Computed values

| formula | system | method | remark | result |
|---|---|---|---|---|
| the reaction Ir(Me-amd)(CO)2* → Ir(CO)2* + Me-amd* on Ir(111) precovered with 1.9 Me-amd per nm² | 1.61 nm² cell, Me-amd: N,N'-dimethylacetamidinate | rev-vdW-DF2 | this method missed its lab check on clean surfaces' barriers; DFT didn't follow the whole path | reaction barrier measured from the adsorbed reactant 0.31 eV; TS energy vs. gas-phase reactant -2.81 eV; transition-state energy relative to that on the clean surface, both referenced to the gas phase 0.27 eV |
| reaction SiH3Cl* → SiH3* + Cl* on Si-terminated tetragonal WSi2(112) precovered with 4.8 CH3 per nm² | cell cross-section 1.24 nm^2 | r²SCAN+rVV10//rev-vdW-DF2 | the same calculation in rev-vdW-DF2 missed its lab check on clean surfaces' barriers; the barrier may be too high, as the path starts above the reactants' lowest state; the surface itself rearranges; the layer rearranges into a higher form than its reference, and a lower one may exist; DFT didn't follow the whole path | reaction barrier measured from the adsorbed reactant 1.75 eV; reverse activation energy relative to the separately adsorbed products 1.42 eV; TS energy vs. gas-phase reactant 1.50 eV |
| surface reaction CH2_ads → CH_ads + H_ads on RuAl(110), Al/Ru termination | - | optB88-vdW//rev-vdW-DF2 | the same calculation in rev-vdW-DF2 missed its lab check | reaction barrier measured from the adsorbed reactant 0.26 eV |
| PH* → H* + P* on Al-terminated Ni2Al3(10-11) | - | RPBE//rev-vdW-DF2 | - | reaction barrier measured from the adsorbed reactant 0.40 eV |
| the reaction Rh(EtCp)(cod)* → Rh(cod)* + (EtCp)* on Rh(211) precovered with 1.1 (EtCp) per nm² | 1.78 nm² cell, cod: 1,5-cyclooctadiene | RPBE//rev-vdW-DF2 | an adsorbate's ring lies on the surface, and has nearly left its metal; the reactant is unbound in this method, so this means little | reaction barrier measured from the adsorbed reactant 1.01 eV |
| the reaction HCOOH* → HCOO* + H* on Ru(0001) precovered with 0.6 cymene per nm² | 1.59 nm² cell, cymene: p-cymene | r²SCAN+rVV10//rev-vdW-DF2 | the same calculation in rev-vdW-DF2 missed its lab check on clean surfaces' barriers | reaction barrier measured from the adsorbed reactant 0.26 eV; reverse activation energy relative to the separately adsorbed products 1.49 eV |
| elementary step MoF5* → MoF4* + F* on the Si termination of tetragonal MoSi2(112) at 6.5 nm⁻² Cl precoverage | cell cross-section 1.24 nm^2 | RPBE//rev-vdW-DF2 | the surface itself rearranges; the layer rearranges into a higher form than its reference, and a lower one may exist; may include a further rebuilding of the surface | reaction barrier measured from the adsorbed reactant 1.35 eV; TS energy vs. gas-phase reactant 1.29 eV |
| the reaction Al(C2H5)3* → Al(C2H5)2* + C2H5* on Al/Sc-terminated Al3Sc(111) precovered with 2.5 (MeCp) per nm² | 2.03 nm² cell | r²SCAN+rVV10//rev-vdW-DF2 | the same calculation in rev-vdW-DF2 missed its lab check on clean surfaces' barriers; the surface itself rearranges; the layer rearranges into a higher form than its reference, and a lower one may exist; may include a further rebuilding of the surface | reaction barrier measured from the adsorbed reactant 1.00 eV |
| the reaction CH3NH2* → CH3* + NH2* on Al-terminated NiAl(100) | - | optB88-vdW//rev-vdW-DF2 | the same calculation in rev-vdW-DF2 missed its lab check | reaction barrier measured from the adsorbed reactant 1.76 eV; TS energy vs. gas-phase reactant 0.27 eV |
| RhCl(CO)2* → RhCl(CO)* + CO* on MnP-type RhSi(011) (axes b < a < c), Si termination, 12.6 Si per nm² precoverage | cell cross-section 1.58 nm^2 | optB88-vdW//rev-vdW-DF2 | the same calculation in rev-vdW-DF2 missed its lab check on clean surfaces' barriers; the surface itself rearranges; an adsorbed state may be short-lived; it may split as it lands; the search may have missed a lower arrangement of the layer; only an estimate, as no saddle converged | reaction barrier measured from the adsorbed reactant 1.00 eV |
| loss of NH3 from Hf(N(CH3)2)2(NH3)* to give Hf(N(CH3)2)2* + NH3* on Hf/N-terminated HfN(100) | - | r²SCAN+rVV10//rev-vdW-DF2 | the same calculation in rev-vdW-DF2 missed its lab check; only an estimate, as no saddle converged | reaction barrier measured from the adsorbed reactant 0.99 eV |
| dissociation of adsorbed HF into adsorbed F and H on Si-terminated Mo3Si(110) precovered with 17.7 F per nm² | cell cross-section 1.35 nm^2 | r²SCAN+rVV10//rev-vdW-DF2 | the same calculation in rev-vdW-DF2 missed its lab check on clean surfaces' barriers; the surface itself rearranges; the barrier may be too high, as the path starts above the reactants' lowest state; the layer rearranges into a higher form than its reference, and a lower one may exist | reaction barrier measured from the adsorbed reactant 1.95 eV |